Calculated properties

The etch step (*O)3Si(OH) + HF(g) + HF(g) → (*O)2SiF(OH) + *OH + HF(g) (HF breaking the Si-O back bond, with a second HF as the proton's relay) on amorphous SiO2 with an OH coverage of 4.1 nm⁻² (Si site with initial Si–O bond lengths of 1.59, 1.61, 1.64 and 1.65 Å, cell area 1.45 nm²) was studied in rev-vdW-DF2//r2SCAN+rVV10 (remark: r2SCAN+rVV10 missed its lab check on barriers; one patch of a glass that a learned potential made; one site of one small amorphous model; the saddle covers only part of the step; the surface is metastable, as it has a lower form), where its E(TS) − E(adsorbed state) equals 1.15 eV, its energy of the TS referenced to the separated reactants equals -0.09 eV and its reverse activation barrier relative to the adsorbed products equals 0.28 eV.

A Zn atom (bonded to 4 O; 3.54 Å from the defect) at an O vacancy (charge +2; the missing O was bonded to 2 In and 1 Zn; nearest metals In at 2.0 Å, In at 2.1 Å, Zn at 2.3 Å, Ga at 3.1 Å and Zn at 3.2 Å) in amorphous InGaZnO4 with a low mass density of 5.24 g cm⁻³ was studied in r²SCAN (remark: not checked against measurements; a learned potential made the glass; includes a lasting rearrangement of the glass; without the cell's charged background, about 0.2 eV higher per unit of positive charge; with the core hole its sign may differ), where its initial-state Zn 1s core-level shift (CLS) from the mean Zn binding energy in the defect-free film equals -0.07 eV and its initial-state Zn 1s core-level shift (CLS) from the same atom's binding energy in the pristine structure equals 0.32 eV.